DFT results

compound; symmetry; system; method; remark; result
carbon; Fd-3m; substitutional chlorine (Cl_C), charge +1, spin 1, about C2v symmetry, nucleus: C with 4 C at 1.53 to 1.56 Å, 2.55 Å from the atom with the most spin, mean of 2 alike; HSE06 hybrid DFT; -; "carbon-13 contact hyperfine coupling 7.59 MHz; ¹³C anisotropic hyperfine parameter b (A∥ = a + 2b) -0.48 MHz; atomic spin population (Voronoi partitioning) 0.015 electrons; s contribution to the site's PAW-sphere spin magnetisation 0.002 electrons; integrated p spin density inside the atomic PAW sphere 0.009 electrons"
transfer of one hydrogen atom from adsorbed Mo(NH2)Cl5 to the Mo/N-terminated β-Mo2N(001) surface to leave adsorbed Mo(NH)Cl5; -; -; rev-vdW-DF2; -; "d(N–H) at the transition state for the bond being cleaved 1.44 Å; modulus of the imaginary harmonic frequency of the transition structure on a rigid slab 1253 cm^-1; Q_ads^TS (Bader, net) -1.76 e; ΔE_ZPE‡ for the forward reaction -0.30 eV"
monoclinic ZrO2; P21/c; interstitial F next to interstitial H, charge -1, spin 1/2, about C1 symmetry, nucleus: Zr with 7 O at 2.11 to 2.30 Å and 1 H at 2.43 Å, with the most spin; PBEsol on HSE06 geometries; "not checked against measurements; this charge is never the stable one; the sign means little, as η is near 1"; ⁹¹Zr quadrupole coupling constant C_Q 15.7 MHz
zinc-blende gallium(III) antimonide; -; hafnium-on-gallium substitution (Hf_Ga); HSE06 hybrid DFT; "an unsure finite-size correction; spin-orbit coupling matters here, and is left out; less sure for a partly filled d or f shell; a charge may not be stable; this method missed its lab check"; "transition level ε(+/0) measured from the VBM 0.80 eV; transition level ε(+/0) measured down from the CBM 0.07 eV; transition level ε(0/−) measured from the VBM 0.83 eV; transition level ε(0/−) measured down from the CBM 0.05 eV"
ZrO2 in the tetragonal P42/nmc structure with Sr replacing 9.38% of the cations, charge-balanced by vacancies on 4.69% of the O sites; -; fully relaxed Zr29Sr3O61 supercell, one special quasi-random structure; r2SCAN+rVV10; "the tetragonal cell is distorted, and is tetragonal only on average; nearer to cubic than to tetragonal"; volumetric mass density 5.889 g cm⁻³
F⁻-induced Si–N bond scission in Si(NH2)2(OH)-NH2 (a cluster representing silicon nitride) in water; -; microsolvated by 3 extra waters, 1 mol/L etchant, associative route; PBE0-D3(BJ)/SMD//B3LYP-D4; "this method missed its lab check; ωB97M-V's Si-N barriers are far below those from measured etch rates"; "Gibbs free energy of activation ΔG‡ at 25 °C for the greatest climb from the reactants or any previously reached minimum 60.8 kJ/mol; log10 of the per-bond transition state theory rate in s⁻¹ at 25 °C in 1 M etchant 2.1"
a-HfO2-coated a-Al2O3; -; "O vacancy (charge +2; 0.3 Å into the amorphous Al2O3 from the interface; nearest its centre are O at 0.2 Å, Al at 1.7 Å and Hf at 2.1 Å) in a stack"; PBEsol on HSE06 geometries; "atoms' shifts narrowly missed their lab check; one small model of the interface; includes a wider rearrangement of the stack; atoms move off their sites; the defect has rebonded away from its first site"; "defect-induced initial-state O 1s binding-energy shift for one atom 3.3 Å from the defect center (2nd highest value among 3 site types at that distance) 0.16 eV; defect-induced chemical shift of the oxygen 1s binding energy (initial state, one atom, highest value among 3 environments at 3.3 Å from the defect centre) 1.14 eV; initial-state ΔBE(O 1s) due to the defect (single atom, lower ΔBE of 2 site types 3.4 Å from defect center) 0.10 eV; defect-induced O 1s BE shift without final-state effects (one atom 3.4 Å from the defect center, higher signed value of the 2 site types there) 0.26 eV; initial-state contribution to the defect-induced Al 2p binding-energy shift of an atom 3.4 Å from the defect's center 0.38 eV"
gas-phase reaction Hf(CH3)2Cp2 + SiH3OH → Hf(OSiH3)(CH3)2Cp + CpH; -; "second reactant: a molecular model of a lone silanol, in its smallest model; surface modeled: silica"; transition-state theory with Eckart tunneling on ωB97M-V//ωB97X-D3(BJ); "not checked against measurements; part of the path wasn't followed, so the barrier may be higher"; "log10 per-collision reaction probability (HPL, 100 °C) -15.2; log10 per-collision reaction probability (HPL, 200 °C) -13.3; log10 per-collision reaction probability (HPL, 300 °C) -12.0; log10 per-collision reaction probability (HPL, 400 °C) -11.0"
gas-phase DI channel e⁻ + CH2Br2 → 2e⁻ + CHBr2⁺ + H; -; -; r2SCAN-D4//ωB97X-D3(BJ); -; 0 K thermochemical threshold energy 12.00 eV
Sn5 cluster on H-terminated Si(111) (one H per top Si atom); -; most stable of the structures adsorbed flat; r2SCAN+rVV10; -; "shortest Sn-Sn bond length in the cluster 2.82 Å; minimum distance to surface H atoms 2.58 Å; cluster net charge from Bader analysis 0.10 e; net Hirshfeld spin moment of the cluster 1.9 Bohr magnetons; E_adh, frozen free-cluster reference (positive = bound) 0.51 eV"
the gas-phase reaction CH3C(O)NCH2 → CH2NCO + CH3; -; -; r2SCAN-D4//PBE0-D3(BJ); -; heat of reaction, ΔH, at 298 K 242.2 kJ/mol
chlorine–potassium neutral-atom pair in isolation; -; energies in the center-of-mass system, classical scattering by the repulsive branch of the lowest state identified; scalar-relativistic Hartree-Fock; not checked against measurements; "cross section for momentum transfer at an energy of 100 eV 3.65 Å²; cross section for momentum transfer at an energy of 300 eV 2.05 Å²; cross section for momentum transfer at an energy of 1000 eV 0.890 Å²; cross section for momentum transfer at an energy of 3000 eV 0.383 Å²"
gas-phase ion-pair formation e⁻ + toluene → Ph⁺ + CH3⁻ + e⁻; -; -; ωB97M-V//ωB97X-D3(BJ); not checked against measurements; 0 K thermochemical threshold energy 12.45 eV
O at the asymmetric 104° grain boundary (2 -3 5)/(-1 0 -1) in MnP-type NiSi; -; lowest-energy solute arrangement identified, 3.16 per nm²; GGA-PBEsol; "not checked against measurements; the solute changed the boundary's structure; may depend on the cell's size"; mean energy of segregation per solute atom from its most stable position in bulk NiSi (negative if exothermic) -2.66 eV
a-InGaZnO4; -; "O atom (bonded to 1 In, 1 Ga and 1 Zn; to 1 In, 1 Ga and 2 Zn without the defect; 3.21 Å from the defect) at an O vacancy holding two H (charge +2; as one H on metal and a hydroxyl; the missing O was bonded to 3 In and 1 Zn; nearest metals In at 1.8 Å, Zn at 2.0 Å, In at 2.4 Å, In at 2.6 Å and Ga at 3.5 Å)"; HSE06 on r2SCAN geometries; "such values missed their lab check; a learned potential made the glass; includes a lasting rearrangement of the glass; the sign means little, as η is near 1"; ¹⁷O quadrupolar coupling constant C_Q 4.39 MHz
gas-phase dissociation GaMe2(PH3)⁻ → GaMe2⁻ + PH3; -; -; ωB97M-V//ωB97X-D3(BJ); not checked against measurements; dissociation energy D_0 0.09 eV
the reaction Al(N(CH3)2)3* + Ta(CH3)3Cl2* → Al(N(CH3)2)3Cl* + Ta(CH3)3Cl* on Al-terminated Al3Ta(110); -; -; harmonic transition-state theory on r2SCAN+rVV10//rev-vdW-DF2; the same calculation in rev-vdW-DF2 missed its lab check on barriers; log₁₀(k_−1/s⁻¹), reverse step, per site with θ = 1 for each reacting adsorbate, T = 300 °C -3.8
WAl5; P6_322; randomly distributed Al_W substitutional defects, mean over directions with stationary atoms, defect-to-lattice-site ratio 6.2:100, or 38% of the tungsten positions; LDA + Kubo-Greenwood on PBEsol geometries; not checked against measurements; "residual (zero-temperature) resistivity 92.4 uOhm cm; residual electrical resistivity normalized by defect concentration 15 μΩ cm per % of sites"
F_O in amorphous In-Zn oxide (In:Zn = 2:1); -; O site originally coordinated by four In atoms at 2.13, 2.17, 2.18 and 2.24 Å; r2SCAN meta-GGA; "a learned potential made the glass; not checked against measurements; one site in one model; in a larger cell the conduction band may take its electrons; includes a lasting rearrangement of the glass"; transition level ε(+/−) measured down from the CBM -1.64 eV
the reaction NH3* → NH2* + H* on Rh(211); -; -; RPBE//rev-vdW-DF2; not checked against measurements; Δ_rE for separately adsorbed species -0.24 eV
IrO2; P42/mnm; W migration by the vacancy mechanism, on Ir's site, paired with a vacancy of Ir; PBEsol on r2SCAN geometries; not checked against measurements; impurity–vacancy binding energy (positive if attractive) 2.03 eV
molybdenum; Im-3m; Pt_Mo at the unstable stacking fault along the 1/2[11-1] slip path on (112); r2SCAN meta-GGA; -; "net atomic charge of Pt from Bader analysis, site nearest the fault plane -1.30 e; distance between platinum and its closest atom, for Pt on the site nearest the fault plane 2.676 Å; Bader charge of Pt far from the fault -1.36 e; nearest-neighbor distance of Pt far from the fault 2.78 Å; relaxation volume at a bulk-like site far from the fault plane -0.3 Å³"
palladium–bismuth neutral-atom pair in isolation; -; lowest state found, E(AB) − E(A) − E(B); scalar-relativistic CCSD(T); "not checked against measurements; lacks spin-orbit coupling, which matters here"; "pair interaction energy at an interatomic distance of 2 Å 1.448 eV; pair interaction energy at an interatomic distance of 2.2 Å -0.618 eV; pair interaction energy at an interatomic distance of 2.4 Å -1.380 eV"
Pt(CH2)(CH3)(a) → Pt(CH3)(a) + CH2(a) on the platinum (111) surface; -; -; RPBE//rev-vdW-DF2; -; E_TS − E_IS, with the adsorbed reactant as initial state 0.86 eV